1. cesium thallium manganese chloride (CsTlMnCl4) in P4/nmm: r²SCAN+U net magnetic moment 0.00 μB per atom
2. N3H in Cc: r²SCAN+rVV10 net magnetic moment 0.00 μB per atom
3. Ca2BN in Pnma: DFT (r2SCAN) net magnetic moment 0.00 μB per atom
4. RbGeH in P21/m: DFT (r2SCAN) net magnetic moment 0.00 μB per atom
5. mercury zinc selenide (Hg2ZnSe3) in Cc: r²SCAN+rVV10 net magnetic moment 0.00 μB per atom
6. calcium gold germanide (Ca2Au6Ge3) in R-3c: DFT (r2SCAN) net magnetic moment 0.00 μB per atom
7. CuPt-ordered Ga0.5Al0.5As: hybrid DFT (HSE06) net magnetic moment 0.00 μB per atom
8. Sr2Ca2Sb2O in I4/mmm: DFT (r2SCAN) net magnetic moment 0.00 μB per atom
9. Mn-Al compound MnAl4 in I4/m: DFT (r2SCAN) net magnetic moment 0.00 μB per atom
10. mercury indium telluride (HgIn2Te2) in R-3m: r²SCAN+rVV10 net magnetic moment 0.00 μB per atom
11. CaCuGe2O6 in C2/c: r²SCAN+U net magnetic moment 0.00 μB per atom
12. thallous sulfide in P31m: vdW-DF-cx net magnetic moment 0.00 μB per atom
13. Y-Mg-Ga compound Y2MgGa2 in P4/mbm: DFT (r2SCAN) net magnetic moment 0.00 μB per atom
14. Mg2GaAsN4 in Pmn2_1: DFT (r2SCAN) net magnetic moment 0.00 μB per atom
15. langasite-type SNGS: DFT (r2SCAN) net magnetic moment 0.00 μB per atom
16. Ruddlesden-Popper barium orthoplumbate: DFT (r2SCAN) net magnetic moment 0.00 μB per atom